Computed values

compound, symmetry, case, functional, remark, result
GeS (germanium(II) sulfide), -, 2D slab, optB88-vdW, doubtful: it relaxed to a cell whose proportions differ from the given one's by over 8%, E_vac − E_CBM 3.48 eV
PbGeSSe, Pm, -, rev-vdW-DF2, doubtful: the gap is so narrow that the bands may be inverted, electron band mass 0.19 m_0
W2GeSi3, Cm, "-3.6% biaxial strain in the (001) plane, other dimensions held", PBE, -, average distance from each atom to its closest neighbor 2.562 Å; distance from germanium to the closest atom in its first coordination shell 2.571 Å; longest Ge–neighbour distance in the first coordination sphere 2.649 Å
Y2CrNi5, R3m, -, PBE, -, ΔH_f -0.26 eV per atom
CdEu₃O₄, Pm3̄m, -, HSE06, -, magnetization M 2.60 μ_B/atom
ordered Sn₀.₂Si₀.₈, R3̄m, -, PET-OMAD-S (machine-learned potential), -, ΔH_f 0.11 eV per atom
CuPt-ordered Ga₀.₅Al₀.₅As, -, -, SevenNet-0 (machine-learned potential), -, frequency of the lowest Γ-point optical mode (negative values denote imaginary frequencies) 75.65 cm^-1
TaTiO₄, R3̄m, -, PBEsol, -, lattice constant a 3.518 Å; c lattice constant 16.45 Å; ρ_calc 8.273 g/cm3; average distance from each atom to its closest neighbor 2.076 Å